[r2SCAN] Si, point defect Nᵢ, charge -1, C2 symmetry, atom: the defect's N, with 2 Si as neighbours: on-site force constant along the stiffest axis (all other atoms fixed) = 61.9 eV/Å², middle eigenvalue of the on-site force-constant matrix with all other atoms held fixed = 6.31 eV/Å², lowest eigenvalue of the single-atom Hessian (all other atoms frozen) = 0.73 eV/Å²
[r2SCAN] monoclinic HfO2 (P21/c), interstitial N next to interstitial N, charge 0, C1 symmetry, atom: the other of the defect's two N, with 1 N and 4 Hf as neighbours: on-site force constant along the stiffest axis (all other atoms fixed) = 116.8 eV/Å², middle eigenvalue of the on-site force-constant matrix with all other atoms held fixed = 11.3 eV/Å², lowest eigenvalue of the single-atom Hessian (all other atoms frozen) = 4.96 eV/Å²